With r2SCAN0, we obtain for KH2PO4 in Cm a calculated least direct gap of 8.60 eV, a density of 2.24 g/cm³ and an energy above competing phases of 27 meV/atom. Experiment gives KH2PO4 (I-42d) a band gap of 6.95 eV (298 K). Experiment gives KH2PO4 (tetragonal, I-42d) a density of 2.338 g/cm³ (specific gravity).
With r2SCAN+U, we obtain for NiCs2F4 in P4/mmm a calculated least direct gap of 4.96 eV.
With HSE06, we obtain for MnF3 in C2/c a calculated least direct gap of 2.29 eV.
Calculations on CuCs2Sb in Cmcm with HSEsol yield a calculated least direct gap of 1.52 eV, a calculated band gap with spin-orbit coupling of 1.42 eV, a density of 4.71 g/cm³ and an energy above competing phases of 11 meV/atom.
With HSE06+D3, we obtain for NO3Cl in P2_12_12_1 a calculated least direct gap of 5.20 eV, a density of 1.95 g/cm³ and an energy above competing phases of 54 meV/atom.
Calculations on POF3 in P2_1/c with r2SCAN+D4 yield a calculated least direct gap of 6.85 eV.
With HSEsol, we obtain for KLiTe in P4/nmm a calculated least direct gap of 3.30 eV, a density of 3.31 g/cm³ and an energy above competing phases of -59 meV/atom.
With HSE06, we obtain for SnCs2I2Cl4 in I4/mmm a calculated least direct gap of 2.18 eV.